Simulation summary

[DFT-r2SCAN] Al7BN8 [Cm], interstitial Fe, an ordered alloy: distance from the Fe atom to its nearest neighbour, N (charge +3) = 1.88 Å, distance from the Fe atom to its nearest neighbour, N (charge +2) = 1.84 Å, distance from the Fe atom to its nearest neighbour, N (charge +1) = 1.85 Å, distance from the Fe atom to its nearest neighbour, B (charge 0) = 1.68 Å, distance from the Fe atom to its nearest neighbour, B (charge -2) = 1.72 Å